Simulation summary

At the GGA-PBEsol level, Sn8AuNi (space group C222, #21) (remark: without LO-TO splitting) shows a highest Γ-point phonon frequency of 175 1/cm.
According to SevenNet-l3i5 (machine-learned potential), GaRuCl6 (space group R-3, #148) (remark: without LO-TO splitting) has a highest Γ-point phonon frequency of 272 1/cm.